Computed values

| compound | space group | method | remark | result |
|---|---|---|---|---|
| YInSc2Te2 | P4mm | TM | - | density of states within about 0.4 eV of the Fermi level 0.876 states/eV per atom |
| Ag5AlF8 | C2/m, monoclinic | r2SCAN | doubtful | mean electronic relative permittivity 3.020; long-wavelength refractive index (mean over directions) 1.738 |